DFT results

crystal & method & remark & reaction energy E_rxn, non-interacting separate adsorbates [eV] \\
\hline
the reaction SiCl2OH* → SiClOH* + Cl* on Si-terminated Mo5Si3(110) & optB88-vdW//rev-vdW-DF2 & not checked against measurements & -0.46 \\